When PdB2O4 (#122) is calculated with DFT (r2SCAN), the largest longitudinal e is 0.13 C/m², the largest longitudinal d is 0.6 pC/N, the largest shear d is 1.1 pC/N, the size of hydrostatic d is 0.0 pC/N, the largest longitudinal g is 10.6 mV m/N and the largest thickness coupling k2 is 0.1 %.

We ran DFT (r2SCAN) on ZnBeSi2N4 (#82) and found that its largest longitudinal e is 0.19 C/m², its largest longitudinal d is 0.5 pC/N, its largest shear d is 1.0 pC/N, its size of hydrostatic d is 0.0 pC/N, its largest longitudinal g is 6.9 mV m/N and its largest thickness coupling k2 is 0.1 %.